{"formula": "GeSe2", "sg": "Pbcn", "xc": "WC", "average DOS within approximately ±0.4 eV of the Fermi level [states/eV per atom]": 0.169}